Calculated properties

We ran HSE06 hybrid DFT on an interstitial C defect in the near-interface region of an Al2O3/4H-SiC(0001) stack (5.4 Å into the 4H-SiC from interface 2, the C face, (000-1), of 4H-SiC against Al2O3, bonded to 1 C + 2 Si at charge +2, bonded to 4 Si at charge -2) (remark: one site in one model; its depth differs with its charge; this method missed its lab check; includes rebonding) and found that its vertical charge transition level (charge 0 to -1) above the valence-band maximum of 4H-SiC is 3.15 eV, its energy gained by relaxing the defect in charge state -1 from the geometry of charge state 0 is 0.54 eV, its vertical charge transition level (charge -1 to 0) above the valence-band maximum of 4H-SiC is 1.86 eV, its energy gained by relaxing the defect in charge state 0 from the geometry of charge state -1 is 0.75 eV and its mass-weighted atomic displacement on charge capture or emission, ΔQ (0/-1) is 5.3 amu^½ Å.

When interstitial C near SiO2 on the (0001)/(000-1) faces of 4H-SiC, model 3 (0.9 Å into the amorphous SiO2 from interface 1, the Si face, (0001), of 4H-SiC against SiO2, bonded to 1 C + 1 H at charge +2, bonded to 1 C + 1 H + 1 Si at charge -2) is calculated with HSE06 hybrid DFT (remark: one site in one model; the defect moves or rebonds away from this site; this method missed its lab check; includes rebonding), the vertical charge transition level (charge +2 to +1) above the valence-band maximum of 4H-SiC is 1.66 eV, the energy gained by relaxing the defect in charge state +1 from the geometry of charge state +2 is 1.25 eV and the mass-weighted atomic displacement on charge capture or emission, ΔQ (+2/+1) is 4.3 amu^½ Å.